{"formula": "Ir2CoZn(100)", "sg": "I-4m2", "case": "9.2 Å film", "xc": "DFT (PBEsol)", "remark": "doubtful", "density of states within about 0.2 eV of the Fermi level [states/eV per atom]": 1.121, "spin polarisation near the Fermi level [%]": -24.56, "largest spin moment on one atom [μB]": 1.461}
{"formula": "Fe4RhNi3", "sg": "Pmma", "case": "neutral Va_Ni (site 2 of 3), 32-atom cell, from the pure elements", "xc": "PET-OMat-S (machine-learned potential)", "formation energy [eV]": 1.90}
{"formula": "Ag2CuPTe4", "sg": "I-4", "case": "Cd substituting for Ag (site 2 of 2), 1 in 8", "xc": "r2SCAN meta-GGA", "lattice constant a [Å]": 6.315, "lattice constant c [Å]": 11.67, "mean distance from the doped site to its 4 nearest neighbours [Å]": 2.871, "change in volume per atom [%]": 1.240}
{"formula": "Y3Pt2Ga4", "sg": "C2/m", "xc": "r2SCAN meta-GGA", "density of states within about 0.2 eV of the Fermi level [states/eV per atom]": 0.313}
{"formula": "CsCaInBr6(11-20)", "sg": "P312", "case": "3.6 Å film", "xc": "r2SCAN meta-GGA", "theoretical smallest direct gap [eV]": 3.233}
{"formula": "ScCuSnSe2Te", "sg": "Cmcm", "case": "(010) surface, 13.4 Å film", "xc": "r²SCAN+SOC", "ionization energy [eV]": 4.09}
{"formula": "MnRh6Cd3In2", "sg": "Cmmm", "xc": "BEEF-vdW", "remark": "doubtful: it includes the strain energy of another functional's geometry", "formation energy [eV/atom]": -0.21}
{"formula": "Nb4GeC2Sb", "sg": "P-6m2", "case": "(11-20) surface, 6.5 Å film", "xc": "vdW-DF2", "work function [eV]": 3.99}
{"formula": "Pd2Pt2SiGe", "sg": "Imma", "xc": "MACE-MPA-0 (machine-learned potential)", "formation energy [eV/atom]": -0.54}
{"formula": "NbGaF6", "case": "film with its surfaces parallel to the (001) planes, about 13 Å thick (on the ordered crystal's own axes), with Br for the outermost F", "xc": "MS1", "theoretical smallest direct gap [eV]": 2.988}
{"formula": "CoPt4Ni3Si8", "sg": "Pm", "case": "Au_Pt (site 1 of 4), 1 in 8", "xc": "HSE06 hybrid DFT", "remark": "doubtful: it includes the strain energy of another functional's geometry", "substitution energy [eV]": 2.21}
{"formula": "HfTiMo2N2", "sg": "Pm", "case": "neutral Va_Mo (site 1 of 2), 24-atom cell, from the pure elements", "xc": "DFT (PBEsol)", "formation energy [eV]": 2.53}
{"formula": "PbCd7S8", "sg": "Amm2", "case": "neutral Cd vacancy (site 3 of 4), 32-atom cell, from the pure elements", "xc": "DFT (PBEsol)", "formation energy [eV]": 2.57}
{"formula": "Pb3CdSeTe3", "sg": "Amm2", "case": "(010) surface, 8.8 Å film", "xc": "DFT (PBEsol)", "surface energy [J/m2]": 0.37}
{"formula": "Zn4SSe3", "sg": "P-43m", "case": "Sb_S, 1 in 4", "xc": "r2SCAN meta-GGA", "substitution energy [eV]": 3.05}
{"formula": "In4P2AsSb", "sg": "Cm", "case": "Ge_P (site 3 of 4), 1 in 8", "xc": "DFT-LDA", "remark": "doubtful: it includes the strain energy of another functional's geometry", "substitution energy [eV]": 1.01}
{"formula": "β-YDS", "sg": "C2/m", "case": "Au_Si, 1 in 6", "xc": "mBJ", "net spin moment of the cell [μB]": 1, "largest spin moment on one atom [μB]": 0.620}
{"formula": "HfSn2GeO8(010)", "sg": "Cmmm", "case": "10.0 Å film", "xc": "LAK", "electron affinity [eV]": 5.49}
{"formula": "WMoSi2", "sg": "P4mm", "case": "(110) surface, 11.2 Å film", "xc": "optB86b-vdW", "work function [eV]": 4.69}
{"formula": "antiferrodistortive strontium titanium oxide", "case": "C_O (4-fold site), 1 in 24", "xc": "DFT (PBEsol)", "net spin moment of the cell [μB]": 2, "largest spin moment on one atom [μB]": 0.974}
{"formula": "TaNbNi10", "sg": "P-1", "xc": "PET-OMat-S (machine-learned potential)", "volume [Å³/atom]": 11.8}
{"formula": "Cs3IrF6(010)", "sg": "C2/m", "case": "12.8 Å film", "xc": "DFT (PBEsol)", "electron affinity [eV]": 1.43}
{"formula": "Ba2ThAg2Se5", "sg": "C2/m", "case": "Rb_Ba, 1 in 6", "xc": "BEEF-vdW", "remark": "doubtful: it includes the strain energy of another functional's geometry", "substitution energy [eV]": 2.70}
{"formula": "PdAgZnIn(110)", "sg": "F-43m", "case": "9.0 Å film", "xc": "DFT (PBEsol)", "work function [eV]": 4.61}